First-principles data

## ReZrSi (P-62m, no. 189)
r²SCAN results
formation energy: -0.83 eV per atom

## Li3SbO4 (P2/c)
r²SCAN results
formation energy: -2.02 eV per atom

## Al2CrC2 (C2, no. 5)
r²SCAN results
formation energy: 0.10 eV per atom

## Sc4SnSe3 (P4/nmm)
r2SCAN+rVV10 results
formation energy: -1.50 eV per atom